Computed values

| crystal | space group | functional | result |
|---|---|---|---|
| barium uranium neptunium oxide Ba$_{2}$UNpO$_{6}$ | C2/m, #12 | r²SCAN+U | nearest neighbours (Np–O) 2.25 Å; nearest neighbours (U–O) 2.25 Å; nearest neighbours (Ba–O) 2.69 Å |
| defect antifluorite Li$_{5}$FeO$_{4}$ | - | r²SCAN+U shifted to the HSE06 gap | refractive index at long wavelengths 1.74; electronic permittivity 3.03; refractive index at 589 nm 1.77; birefringence at long wavelengths 0.033; birefringence at 589 nm 0.036; Abbe number 30 |
| intermetallic DyAuSn | P6$_{3}$mc, #186 | r2SCAN | mean Bader basin volume (Dy) 17.4 Å³; mean Bader basin volume (Au) 27.3 Å³; mean Bader basin volume (Sn) 25.3 Å³ |
| cesium beryllium chromium sulfide Cs$_{2}$BeCrS$_{4}$ | Fddd, #70 | r²SCAN+rVV10 | electron mass (along a) 4.5 m_e; electron mass (along b) 11 m_e |
| cesium rubidium thallium chloride CsRb$_{2}$Tl$_{3}$Cl$_{6}$ | C2/m, #12 | r²SCAN+rVV10 | electrons per atom (filled shells, Tl 6p) 0.7; electrons per atom (filled shells, Cl 3p) 5.6; band centre from the valence band top (filled shells, Cl 3p) -1.52 eV |
| intermetallic Mg$_{4}$Ag$_{2}$Zn$_{3}$ | P-3m1, #164 | r2SCAN | permittivity at 633 nm (ε1) -29; permittivity at 633 nm (ε2) 29 |
| titanium iron silicide Ti$_{6}$FeSi$_{2}$ | P-62m, #189 | r2SCAN | largest spin moment within a sphere 0.38 μB |
| Rb$_{2}$LiCmBr$_{6}$ | Fm-3m, #225 | r²SCAN+rVV10 | site moments (Cm) 6.71 μB |
| rubidium scandium uranium selenide Rb$_{3}$ScU$_{2}$Se$_{6}$ | C2/m, #12 | r²SCAN+rVV10 | hole mass (along b) 1.5 m_e; hole mass (along a) 1.6 m_e |
| intermetallic Co$_{3}$Al | P4/mmm, #123 | r2SCAN | energy of formation -0.25 eV per atom |
| intermetallic Fe$_{2}$Pt$_{8}$Ag | C2/m, #12 | r2SCAN | nearest neighbours (Fe–Pt) 2.63 Å; nearest neighbours (Pt–Ag) 2.77 Å |
| intermetallic NiAl$_{2}$ | I4/mcm, #140 | r2SCAN | interband ε2 (0.5 eV) 61; interband ε2 (0.75 eV) 42; interband ε2 (1 eV) 38; interband ε2 (1.25 eV) 26; interband ε2 (1.5 eV) 18; interband ε2 (2 eV) 12 |
| Lu$_{3}$BC$_{3}$ | Cmcm, #63 | r2SCAN | colour CIELAB (L*) 64; colour CIELAB (a*) 2; colour CIELAB (b*) 5; colour CIELAB (C*) 5 |
| yttrium silicide YSi$_{3}$ | Cmcm, #63 | r2SCAN | reflectance (450 nm) 52 %; reflectance (550 nm) 59 %; reflectance (633 nm) 62 %; reflectance (650 nm) 61 % |
| Fe$_{5}$V(PO$_{4}$)$_{6}$ | P1, #1 | r²SCAN+U | site moments (V) 0.81 μB |
| Li$_{2}$YAsO | P4/mmm, #123 | r2SCAN | field gradient Vzz (As) 2.90 ×10²¹ V/m²; field gradient's asymmetry (As) 0.00; quadrupole coupling size (As) 21.8 MHz; highest NQR line (As) 10.9 MHz; field gradient Vzz (O) -1.88 ×10²¹ V/m²; field gradient's asymmetry (O) 0.00 |